Calculated properties

HSE run on Ba3O6Se [R-3, rhombohedral], neutral O monovacancy, 30-atom supercell, referenced to the pure elements (remark: doubtful: it includes the strain energy of another functional's geometry) finished: formation enthalpy = 3.00 eV
GGA-PBEsol run on AgF8Ni2Zn [Cmmm, orthorhombic], neutral Ag-on-Ni antisite defect, 24-atom supercell, referenced to the pure elements (remark: not the ground state) finished: formation enthalpy = 1.63 eV
GGA-PBEsol run on ordered GaP0.75Sb0.25 [I-42m, tetragonal], neutral P monovacancy (site 1 of 2), 32-atom supercell, referenced to the pure elements finished: formation enthalpy = 3.00 eV
GGA-PBEsol run on Au2CuZn4 [R-3m, rhombohedral], neutral Cu-on-Zn antisite defect (13-fold site), 28-atom supercell, referenced to the pure elements finished: formation enthalpy = 0.33 eV
HSE run on HgSSe2Zn2 [I-4m2, tetragonal], neutral Hg-on-Se antisite defect, 30-atom supercell, referenced to the pure elements (remark: doubtful: it includes the strain energy of another functional's geometry) finished: formation enthalpy = 2.72 eV
SCAN run on Hf2NbSiC4 [Pmc21], neutral Si vacancy, 32-atom cell, from the pure elements (remark: doubtful: it includes the strain energy of another functional's geometry) finished: formation enthalpy = 3.51 eV
GGA-PBEsol run on S3Sn2Tl2 [C2/c, monoclinic], neutral Sn-on-Tl antisite defect, 28-atom supercell, referenced to the pure elements finished: formation enthalpy = 0.38 eV
rMS-RPBEl run on In4Al2As5Sb [P3m1], neutral In-on-As antisite (site 1 of 5), 36-atom cell, from the pure elements (remark: doubtful: it includes the strain energy of another functional's geometry) finished: formation enthalpy = 2.62 eV
SevenNet-l3i5 (machine-learned potential) run on Mg2PdGa8 [P4/mmm], neutral Ga vacancy (site 2 of 3), 33-atom cell, from the pure elements finished: formation enthalpy = 0.13 eV
GGA-PBEsol run on Ba2CuHgO4 [P4/mmm, tetragonal], neutral Li interstitial defect, 32-atom supercell, referenced to the pure elements finished: formation enthalpy = -0.28 eV
HSE run on ordered In0.75Al0.25As [R-3m, rhombohedral], neutral Al-on-As antisite defect (next to 6 In), 32-atom supercell, referenced to the pure elements (remark: doubtful: it includes the strain energy of another functional's geometry) finished: formation enthalpy = 0.72 eV
GGA-PBEsol run on TaNbAgS4, neutral Ta vacancy in a sheet, 28-atom cell, from the pure elements finished: formation enthalpy = 5.27 eV
vdW-DF2 run on Mg2Al2Se3Te2 [P-3m1], neutral Xe interstitial, 63-atom cell, from the pure elements (remark: doubtful: it includes the strain energy of another functional's geometry) finished: formation enthalpy = 5.09 eV
HSE run on Pd3Rh [Pm-3m, cubic], neutral Rh monovacancy, supercell of 32 atoms, under rhodium-rich conditions (remark: doubtful: it includes the strain energy of another functional's geometry) finished: formation enthalpy = 1.06 eV
r2SCAN+SOC run on GaRh2SiY [P4/nmm, tetragonal], neutral Y monovacancy, 30-atom supercell, referenced to the pure elements (remark: doubtful: it includes the strain energy of another functional's geometry) finished: formation enthalpy = 4.08 eV
N12 run on YScCu [I4mm], neutral Y-on-Cu antisite, 27-atom cell, from the pure elements (remark: doubtful: it includes the strain energy of another functional's geometry) finished: formation enthalpy = 1.60 eV
r²SCAN run on BrI2La [P21/m, monoclinic], neutral Li interstitial defect, 32-atom supercell, referenced to the pure elements finished: formation enthalpy = -0.12 eV
rVV10 run on AuGaTe2 [P1, triclinic], neutral Au-on-Ga antisite defect (next to 1 Au and 4 Te), 32-atom supercell, referenced to the pure elements finished: formation enthalpy = 1.06 eV
GGA-PBEsol run on TiIrSi [Pnma], neutral Ir-on-Si antisite, 24-atom cell, from the pure elements finished: formation enthalpy = 2.39 eV
PET-OMat-S (machine-learned potential) run on Cd4S4Se3Zn3 [R3m, rhombohedral], neutral interstitial Zn, 42-atom supercell, referenced to the pure elements finished: formation enthalpy = 2.02 eV
SOGGA11 run on AlCr3Mn2S8 [R-3m, rhombohedral], neutral Mn-on-Cr antisite defect, 28-atom supercell, referenced to the pure elements (remark: doubtful: it includes the strain energy of another functional's geometry) finished: formation enthalpy = 0.43 eV
PET-OMat-S (machine-learned potential) run on TiNbSi4 [C2/m], neutral Si vacancy (next to 1 Nb, 4 Si and 3 Ti), 36-atom cell, from the pure elements finished: formation enthalpy = 0.97 eV
GGA-PBEsol run on Cr3MoV4 [Pmmm, orthorhombic], neutral vanadium monovacancy (next to 4 Cr and 4 Mo), 32-atom supercell, referenced to the pure elements finished: formation enthalpy = 3.58 eV
r²SCAN run on Sr2IrAuIn4 [Amm2], neutral In vacancy (12-fold site), 32-atom cell, from the pure elements finished: formation enthalpy = 1.75 eV
r²SCAN run on BrCs2N3 [P4/mbm, tetragonal], neutral N monovacancy (2-fold site), 24-atom supercell, referenced to the pure elements finished: formation enthalpy = 0.53 eV
optB88-vdW run on Ru3Ta [P63/mmc, hexagonal], neutral Ta-on-Ru antisite defect, supercell of 24 atoms, under ruthenium-rich conditions (remark: doubtful: it includes the strain energy of another functional's geometry) finished: formation enthalpy = 0.68 eV
GGA-PBEsol run on ordered WGe0.5Si1.5 [P21/m, monoclinic], neutral W monovacancy (next to 2 Ge and 8 Si), 24-atom supercell, referenced to the pure elements finished: formation enthalpy = 2.79 eV
PET-OMat-S (machine-learned potential) run on FeNb4Ta3 [P4/mmm, tetragonal], neutral Ta monovacancy (14-fold site), 32-atom supercell, referenced to the pure elements finished: formation enthalpy = 2.69 eV
HSE run on V4Cr [R-3m], neutral Cr vacancy, 35-atom cell, V-rich (remark: doubtful: it includes the strain energy of another functional's geometry) finished: formation enthalpy = 2.67 eV
r2SCAN+SOC run on Ga6Se5Te [P3m1, trigonal], neutral Se monovacancy (site 3 of 5), 36-atom supercell, referenced to the pure elements (remark: doubtful: it includes the strain energy of another functional's geometry) finished: formation enthalpy = 3.30 eV
PET-OMat-S (machine-learned potential) run on BaCa [R-3m], neutral N interstitial, 32-atom cell, Ca-rich finished: formation enthalpy = -1.73 eV
r²SCAN run on CaO12Pb3Zr4 [P1, triclinic], neutral Zr monovacancy (site 2 of 4), 40-atom supercell, referenced to the pure elements finished: formation enthalpy = 13.67 eV